Simulation summary

Sm₂Pd₂Cd in P4/mbm, No. 127
functional: r2SCAN
C_abs/V of a small sphere in water (400–700 nm): 20 μm²/μm³
C_abs/V of a small sphere in water (700–1350 nm): 6.0 μm²/μm³

Sc6As3P2Te in C2/m
functional: r2SCAN
C_abs/V of a small sphere in water (400–700 nm): 11 μm²/μm³
C_abs/V of a small sphere in water (700–1350 nm): 4.6 μm²/μm³